- tetragonal Fe2IrAl3 (space group P4/mmm): MACE-MPA-0 (machine-learned potential) lowest q = 0 optical phonon frequency ν_opt (minus sign if imaginary) 108.5 cm-1
- Ta5WMo4 (space group P4/mmm): EAM (force field) lowest q = 0 optical phonon frequency ν_opt (minus sign if imaginary) 51.15 cm-1
- TaRuGe (space group P-6m2): GAM lowest q = 0 optical phonon frequency ν_opt (minus sign if imaginary) 102.7 cm-1
- tetragonal AgCuGa4 (space group P4/mmm): MACE-MPA-0 (machine-learned potential) lowest q = 0 optical phonon frequency ν_opt (minus sign if imaginary) 62.44 cm-1
- BaPt2In (space group P63/mmc): DFT (PBEsol) lowest q = 0 optical phonon frequency ν_opt (minus sign if imaginary) 23.82 cm-1
- monoclinic Ba2PtAs2 (space group C2/m): PET-OMat-S (machine-learned potential) lowest q = 0 optical phonon frequency ν_opt (minus sign if imaginary) 45.00 cm-1
- tetragonal Mn4FePtNi4 (space group P4/m): PET-OMat-S (machine-learned potential) lowest q = 0 optical phonon frequency ν_opt (minus sign if imaginary) 80.41 cm-1
- tetragonal Nb8Ru (space group I4/mmm): PET-OMat-S (machine-learned potential) lowest q = 0 optical phonon frequency ν_opt (minus sign if imaginary) 107.5 cm-1
- tetragonal WFePt2 (space group I4/mmm): MACE-MPA-0 (machine-learned potential) lowest q = 0 optical phonon frequency ν_opt (minus sign if imaginary) 111.0 cm-1
- tetragonal V3Mn2Co (space group P4/mmm): DFT (PBEsol) lowest q = 0 optical phonon frequency ν_opt (minus sign if imaginary) 120.0 cm-1
- monoclinic Sr4Ca3Zn2 (space group C2/m): DFT (PBEsol) lowest q = 0 optical phonon frequency ν_opt (minus sign if imaginary) 31.86 cm-1
- rhombohedral Mg2Zn3SSe4 (space group R3m): PET-OMat-S (machine-learned potential) lowest q = 0 optical phonon frequency ν_opt (minus sign if imaginary) 36.01 cm-1
- monoclinic Sc2AlNbO7 (space group Cm): SevenNet-l3i5 (machine-learned potential) lowest q = 0 optical phonon frequency ν_opt (minus sign if imaginary) 91.29 cm-1
- tetragonal Zr5VRu4 (space group P4/mmm): SevenNet-0 (machine-learned potential) (remark: not the ground state) lowest q = 0 optical phonon frequency ν_opt (minus sign if imaginary) 34.87 cm-1
- monoclinic CaZnP (space group C2/m): PET-OMat-S (machine-learned potential) lowest q = 0 optical phonon frequency ν_opt (minus sign if imaginary) 111.7 cm-1
- monoclinic Ba2HgAsSb (space group P21/m): PET-OMat-S (machine-learned potential) lowest q = 0 optical phonon frequency ν_opt (minus sign if imaginary) 30.39 cm-1
- Cd3Hg2STe4 (space group R3m): PET-OMat-S (machine-learned potential) lowest q = 0 optical phonon frequency ν_opt (minus sign if imaginary) 17.37 cm-1
- tetragonal Ta4NbC5 (space group I4/m): DFT (PBEsol) lowest q = 0 optical phonon frequency ν_opt (minus sign if imaginary) 129.0 cm-1
- cubic TiTaMnIr (space group F-43m): SevenNet-l3i5 (machine-learned potential) lowest q = 0 optical phonon frequency ν_opt (minus sign if imaginary) 44.54 cm-1
- Cr5Ir (space group P4/mmm): SevenNet-l3i5 (machine-learned potential) lowest q = 0 optical phonon frequency ν_opt (minus sign if imaginary) 60.51 cm-1
- Ti6CuTe2 (space group P-62m): PET-MAD-S 1.6 (machine-learned potential) lowest q = 0 optical phonon frequency ν_opt (minus sign if imaginary) 109.6 cm-1
- Cr2Ag2SbS6 (space group C2/m): SevenNet-l3i5 (machine-learned potential) lowest q = 0 optical phonon frequency ν_opt (minus sign if imaginary) 26.35 cm-1
- MnFe3Co2 (space group Cmmm): DFT (PBEsol) lowest q = 0 optical phonon frequency ν_opt (minus sign if imaginary) 150.5 cm-1
- tetragonal Cu2P (space group P4/nmm): PET-MAD-S 1.6 (machine-learned potential) lowest q = 0 optical phonon frequency ν_opt (minus sign if imaginary) 47.42 cm-1